Computed values

DFT (PBE) predicts that CrBr2 in P-3m1 (at 3 GPa) has a density of states within about 0.2 eV of the Fermi level of 1.116 states/eV per atom, a mean Fermi velocity of 1.718 10⁵ m/s, a spin polarisation near the Fermi level of 100 % and a largest spin moment on one atom of 3.744 μB. r2SCAN meta-GGA predicts that zirconium(II) hydride (ZrH2) in Fm-3m, No. 225 (in the TiH2 lattice) has a density of states within about 0.2 eV of the Fermi level of 0.347 states/eV per atom, a mean Fermi velocity of 3.215 10⁵ m/s, an elastic constant C11 of 212.6 GPa, an elastic constant C12 of 409.5 GPa and an elastic constant C44 of -93.92 GPa. DFT (PBEsol) predicts that WNi2Al in Fm-3m, No. 225 (in the WRu2Al lattice) has a density of states within about 0.2 eV of the Fermi level of 0.740 states/eV per atom, a mean Fermi velocity of 3.466 10⁵ m/s and a largest spin moment on one atom of 0.000 μB. WC gives HfPtNi2Si4 in Pm a density of states within about 0.2 eV of the Fermi level of 0.412 states/eV per atom. DFT (PBE) gives PbAl2SnO6 in P-3m1, No. 164 (in the PbAl2TiO6 lattice) a density of states within about 0.2 eV of the Fermi level of 0.143 states/eV per atom. DFT (PBE) gives a 2D sheet of VZrSe4 (biaxially strained in plane by +2.4%) a density of states within about 0.2 eV of the Fermi level of 0.571 states/eV per atom, a spin polarisation near the Fermi level of 86.31 %, a largest spin moment on one atom of 1.245 μB, an energy relative to the unstrained cell of 9.080 meV/atom and a mean in-plane stress, positive in tension of 1.577 N/m. DFT-LDA gives Sr2RuPbO6 in P4/mmm (remark: doubtful: the run may have ended in a false, metastable or unconverged electronic or spin state) a density of states within about 0.2 eV of the Fermi level of 0.555 states/eV per atom and a largest spin moment on one atom of 0.000 μB. DFT-LDA predicts that In4N3As in Amm2 (-2% biaxial strain in the (010) plane) has a density of states within about 0.2 eV of the Fermi level of 0.115 states/eV per atom, an energy relative to the unstrained cell of 7.368 meV/atom and a mean in-plane stress, positive in tension of -3.260 GPa.